{"formula": "CaCu3Ir4O12", "sg": "Im-3, No. 204", "xc": "r2SCAN", "EFG Vzz (Ca) [×10²¹ V/m²]": 0.00, "EFG Vzz (Cu) [×10²¹ V/m²]": -5.53, "EFG asymmetry parameter η at the Cu site": 0.47, "Cu quadrupolar coupling magnitude [MHz]": 29.4, "maximum copper nuclear quadrupole resonance (NQR) frequency [MHz]": 15.2, "EFG Vzz (O) [×10²¹ V/m²]": -10.8}
{"formula": "PbAl2Te4", "sg": "P4/nbm, No. 125", "xc": "r²SCAN+rVV10", "EFG Vzz (Pb) [×10²¹ V/m²]": 5.37, "EFG asymmetry parameter η at the Pb site": 0.00, "EFG Vzz (Te) [×10²¹ V/m²]": -14.4, "EFG asymmetry parameter η at the Te site": 0.98}
{"formula": "Ag3CrTi3S8", "sg": "R-3m, No. 166", "xc": "r2SCAN", "EFG Vzz (Ti) [×10²¹ V/m²]": -2.36, "EFG asymmetry parameter η at the Ti site": 0.02, "Ti quadrupolar coupling magnitude [MHz]": 14.1, "maximum titanium nuclear quadrupole resonance (NQR) frequency [MHz]": 3.02}
{"formula": "CaCoIrGe2", "sg": "I-4m2, No. 119", "xc": "r2SCAN", "EFG Vzz (Ca) [×10²¹ V/m²]": -2.02, "EFG asymmetry parameter η at the Ca site": 0.00, "Ca quadrupolar coupling magnitude [MHz]": 1.99, "maximum calcium nuclear quadrupole resonance (NQR) frequency [MHz]": 0.427, "EFG Vzz (Co) [×10²¹ V/m²]": -3.16, "EFG asymmetry parameter η at the Co site": 0.05}
{"formula": "HfTiCl6", "sg": "P-31c, No. 163", "xc": "r²SCAN+U+rVV10", "EFG Vzz (Hf) [×10²¹ V/m²]": 0.054, "EFG asymmetry parameter η at the Hf site": 0.27, "Hf quadrupolar coupling magnitude [MHz]": 4.37, "maximum hafnium nuclear quadrupole resonance (NQR) frequency [MHz]": 0.929, "EFG Vzz (Ti) [×10²¹ V/m²]": 4.43, "EFG asymmetry parameter η at the Ti site": 0.01}
{"formula": "Mg4ZrRh5", "sg": "P4/mmm, No. 123", "xc": "r2SCAN", "EFG Vzz (Zr) [×10²¹ V/m²]": 1.04, "EFG asymmetry parameter η at the Zr site": 0.00, "Zr quadrupolar coupling magnitude [MHz]": 4.43, "maximum zirconium nuclear quadrupole resonance (NQR) frequency [MHz]": 1.33}
{"formula": "LiNiAcF6", "sg": "P312, No. 149", "xc": "r²SCAN+U", "EFG Vzz (Li) [×10²¹ V/m²]": -0.035, "EFG asymmetry parameter η at the Li site": 0.00, "Li quadrupolar coupling magnitude [MHz]": 0.034, "maximum lithium nuclear quadrupole resonance (NQR) frequency [MHz]": 0.017, "EFG Vzz (Ni) [×10²¹ V/m²]": 0.22, "EFG asymmetry parameter η at the Ni site": 0.00}
{"formula": "Y2Ni2Sb", "sg": "P4/mbm, No. 127", "xc": "r2SCAN", "EFG Vzz (Y) [×10²¹ V/m²]": 5.41, "EFG asymmetry parameter η at the Y site": 0.32, "EFG Vzz (Ni) [×10²¹ V/m²]": 6.64, "EFG asymmetry parameter η at the Ni site": 0.13, "Ni quadrupolar coupling magnitude [MHz]": 26.0, "maximum nickel nuclear quadrupole resonance (NQR) frequency [MHz]": 13.0}
{"formula": "Ca3PdGa3Si2", "sg": "P-62m", "xc": "r2SCAN", "EFG Vzz (Si) [×10²¹ V/m²]": -6.10, "EFG asymmetry parameter η at the Si site": 0.00}
{"formula": "LaMnNiSi2", "sg": "I-4m2, No. 119", "xc": "r2SCAN", "EFG Vzz (La) [×10²¹ V/m²]": -0.21, "EFG asymmetry parameter η at the La site": 0.00, "La quadrupolar coupling magnitude [MHz]": 1.07, "maximum lanthanum nuclear quadrupole resonance (NQR) frequency [MHz]": 0.229, "EFG Vzz (Mn) [×10²¹ V/m²]": 0.15, "EFG asymmetry parameter η at the Mn site": 0.00}
{"formula": "SrNiSi2", "sg": "R-3m, No. 166", "xc": "r2SCAN", "EFG Vzz (Sr) [×10²¹ V/m²]": 0.21, "EFG asymmetry parameter η at the Sr site": 0.00, "Sr quadrupolar coupling magnitude [MHz]": 1.55, "maximum strontium nuclear quadrupole resonance (NQR) frequency [MHz]": 0.258, "EFG Vzz (Ni) [×10²¹ V/m²]": -1.18, "EFG asymmetry parameter η at the Ni site": 0.00}
{"formula": "Y2Rh3Al", "sg": "R-3m, No. 166", "xc": "r2SCAN", "EFG Vzz (Y) [×10²¹ V/m²]": 4.52, "EFG asymmetry parameter η at the Y site": 0.00, "EFG Vzz (Rh) [×10²¹ V/m²]": 13.1, "EFG asymmetry parameter η at the Rh site": 0.72, "EFG Vzz (Al) [×10²¹ V/m²]": -2.75, "EFG asymmetry parameter η at the Al site": 0.00}
{"formula": "C10H28Cl4P4Si", "sg": "P-1, No. 2", "xc": "r²SCAN+rVV10", "EFG Vzz (Si) [×10²¹ V/m²]": -4.18, "EFG asymmetry parameter η at the Si site": 0.07}
{"formula": "Pd8PtAs2", "sg": "C2/m", "xc": "r2SCAN", "EFG Vzz (As) [×10²¹ V/m²]": -4.40, "EFG asymmetry parameter η at the As site": 0.60, "As quadrupolar coupling magnitude [MHz]": 33.1, "maximum arsenic nuclear quadrupole resonance (NQR) frequency [MHz]": 17.5}
{"formula": "Ta2Tc", "sg": "I4/mmm, No. 139", "xc": "r2SCAN", "EFG Vzz (Ta) [×10²¹ V/m²]": 3.29, "EFG asymmetry parameter η at the Ta site": 0.00, "Ta quadrupolar coupling magnitude [MHz]": 252, "maximum tantalum nuclear quadrupole resonance (NQR) frequency [MHz]": 54.0, "EFG Vzz (Tc) [×10²¹ V/m²]": -0.52, "EFG asymmetry parameter η at the Tc site": 0.00}
{"formula": "KMgAsTe3", "sg": "P21/m", "xc": "r²SCAN+rVV10", "EFG Vzz (K) [×10²¹ V/m²]": -0.70, "EFG asymmetry parameter η at the K site": 0.73, "K quadrupolar coupling magnitude [MHz]": 1.03, "maximum potassium nuclear quadrupole resonance (NQR) frequency [MHz]": 0.558, "EFG Vzz (Mg) [×10²¹ V/m²]": -0.43, "EFG asymmetry parameter η at the Mg site": 0.90}
{"formula": "Sc2AuAlC", "sg": "P4/mmm", "xc": "r2SCAN", "EFG Vzz (Sc) [×10²¹ V/m²]": -8.87, "EFG asymmetry parameter η at the Sc site": 0.06, "Sc quadrupolar coupling magnitude [MHz]": 47.2, "maximum scandium nuclear quadrupole resonance (NQR) frequency [MHz]": 10.1, "EFG Vzz (Al) [×10²¹ V/m²]": -5.73, "EFG asymmetry parameter η at the Al site": 0.00}
{"formula": "MgAg2Al", "sg": "P4/mmm, No. 123", "xc": "r2SCAN", "EFG Vzz (Al) [×10²¹ V/m²]": 1.17, "EFG asymmetry parameter η at the Al site": 0.00, "Al quadrupolar coupling magnitude [MHz]": 4.15, "maximum aluminum nuclear quadrupole resonance (NQR) frequency [MHz]": 1.25}
{"formula": "Y5Zn4Al", "sg": "P4/mmm, No. 123", "xc": "r2SCAN", "EFG Vzz (Al) [×10²¹ V/m²]": -1.04, "EFG asymmetry parameter η at the Al site": 0.00, "Al quadrupolar coupling magnitude [MHz]": 3.68, "maximum aluminum nuclear quadrupole resonance (NQR) frequency [MHz]": 1.10}
{"formula": "Sc3NiRh2In3", "sg": "P-62m, No. 189", "xc": "r2SCAN", "EFG Vzz (Sc) [×10²¹ V/m²]": 2.08, "EFG asymmetry parameter η at the Sc site": 0.14, "Sc quadrupolar coupling magnitude [MHz]": 11.1, "maximum scandium nuclear quadrupole resonance (NQR) frequency [MHz]": 2.37, "EFG Vzz (Ni) [×10²¹ V/m²]": 3.37, "EFG asymmetry parameter η at the Ni site": 0.00}
{"formula": "Sr6Rh2Ag", "sg": "P-31m, No. 162", "xc": "r2SCAN", "EFG Vzz (Ag) [×10²¹ V/m²]": -0.17, "EFG asymmetry parameter η at the Ag site": 0.00}
{"formula": "Y2ZrAlN", "sg": "P4/mmm", "xc": "r2SCAN", "EFG Vzz (Al) [×10²¹ V/m²]": -0.80, "EFG asymmetry parameter η at the Al site": 0.00, "Al quadrupolar coupling magnitude [MHz]": 2.85, "maximum aluminum nuclear quadrupole resonance (NQR) frequency [MHz]": 0.855, "EFG Vzz (N) [×10²¹ V/m²]": -1.10, "EFG asymmetry parameter η at the N site": 0.00}
{"formula": "CdZn3Al8S16", "sg": "R3m, No. 160", "xc": "r2SCAN", "EFG Vzz (Cd) [×10²¹ V/m²]": 0.123, "EFG asymmetry parameter η at the Cd site": 0.00}
{"formula": "LiTl2CeBr6", "sg": "P21/c, No. 14", "xc": "r²SCAN+U", "EFG Vzz (Li) [×10²¹ V/m²]": -0.015, "EFG asymmetry parameter η at the Li site": 0.84, "Li quadrupolar coupling magnitude [MHz]": 0.015, "maximum lithium nuclear quadrupole resonance (NQR) frequency [MHz]": 0.008, "EFG Vzz (Tl) [×10²¹ V/m²]": -3.96, "EFG asymmetry parameter η at the Tl site": 0.27}
{"formula": "Na3AlAs2", "sg": "Ibam, No. 72", "xc": "r2SCAN", "EFG Vzz (Al) [×10²¹ V/m²]": -0.23, "EFG asymmetry parameter η at the Al site": 0.98, "Al quadrupolar coupling magnitude [MHz]": 0.830, "maximum aluminum nuclear quadrupole resonance (NQR) frequency [MHz]": 0.220, "EFG Vzz (As) [×10²¹ V/m²]": -8.07, "EFG asymmetry parameter η at the As site": 0.18}
{"formula": "Y2MgSn2", "sg": "P4/mbm", "xc": "r2SCAN", "EFG Vzz (Sn) [×10²¹ V/m²]": 14.8, "EFG asymmetry parameter η at the Sn site": 0.89}
{"formula": "Ag6CuF12", "sg": "P-1", "xc": "r²SCAN+U", "EFG Vzz (Cu) [×10²¹ V/m²]": -22.3, "EFG asymmetry parameter η at the Cu site": 0.31, "Cu quadrupolar coupling magnitude [MHz]": 119, "maximum copper nuclear quadrupole resonance (NQR) frequency [MHz]": 60.3}
{"formula": "Cs2TlYbF6", "sg": "Fm-3m", "xc": "r2SCAN", "EFG Vzz (Cs) [×10²¹ V/m²]": 0.37, "EFG asymmetry parameter η at the Cs site": 0.00, "Cs quadrupolar coupling magnitude [MHz]": 0.031, "maximum cesium nuclear quadrupole resonance (NQR) frequency [MHz]": 0.007, "EFG Vzz (Tl) [×10²¹ V/m²]": -1.14, "EFG asymmetry parameter η at the Tl site": 0.00}
{"formula": "Cs3Mg2Cl7", "sg": "I4/mmm, No. 139", "xc": "r²SCAN+rVV10", "EFG Vzz (Mg) [×10²¹ V/m²]": -0.41, "EFG asymmetry parameter η at the Mg site": 0.00, "Mg quadrupolar coupling magnitude [MHz]": 1.96, "maximum magnesium nuclear quadrupole resonance (NQR) frequency [MHz]": 0.589}
{"formula": "C24H20CdN10O6", "sg": "P-1", "xc": "r²SCAN+rVV10", "EFG Vzz (Cd) [×10²¹ V/m²]": -6.23, "EFG asymmetry parameter η at the Cd site": 0.75}
{"formula": "Pb2CdPuO6", "sg": "C2/m, No. 12", "xc": "r²SCAN+U", "EFG Vzz (Pb) [×10²¹ V/m²]": -8.40, "EFG asymmetry parameter η at the Pb site": 0.68, "EFG Vzz (Cd) [×10²¹ V/m²]": 14.1, "EFG asymmetry parameter η at the Cd site": 0.40}
{"formula": "BaAg2Bi2", "sg": "P21/m, No. 11", "xc": "r²SCAN+rVV10", "EFG Vzz (Ba) [×10²¹ V/m²]": 2.27, "EFG asymmetry parameter η at the Ba site": 0.23, "Ba quadrupolar coupling magnitude [MHz]": 12.9, "maximum barium nuclear quadrupole resonance (NQR) frequency [MHz]": 6.53}